{"compound": "Pb5CdSeTe5", "space_group": "P3m1", "system": "-2.4% biaxial strain in (0001), no Poisson relaxation", "method": "HSE06 hybrid DFT", "calculated smallest direct gap [eV]": 1.047, "hole mass (harmonic mean over directions) [m_e]": 0.164, "mean in-plane stress, positive in tension [GPa]": -2.626}
{"compound": "bromoform (CHBr3)", "space_group": "P63", "method": "DFT-LDA", "volume [Å³ per atom]": 20}
{"compound": "YPd5Se", "space_group": "P4/mmm", "system": "+3% uniaxial strain along [001]", "method": "AM05", "density of states within about 0.2 eV of the Fermi level [states/eV per atom]": 0.465}
{"compound": "Ti6Al2P", "space_group": "P-62m", "method": "r2SCAN meta-GGA", "density of states within about 0.2 eV of the Fermi level [states/eV per atom]": 0.705}
{"compound": "Mn3Sn2Se2", "space_group": "R-3m", "system": "antiferromagnetic order between adjacent (0001) planes", "method": "HSE06 hybrid DFT", "largest spin moment on one atom [μB]": 3.478}
{"compound": "L12 Ni3Ge", "method": "SOGGA11", "density of states within about 0.4 eV of the Fermi level [states/eV per atom]": 0.717}
{"compound": "C4H6N4O3Se2", "space_group": "P-1", "system": "fixed C4H6N4O3S2 cell", "method": "DFT-LDA", "calculated smallest direct gap [eV]": 2.998}
{"compound": "In3AlNAs3", "space_group": "P3m1", "method": "MACE-MPA-0 (machine-learned potential)", "volume [Å³ per atom]": 24}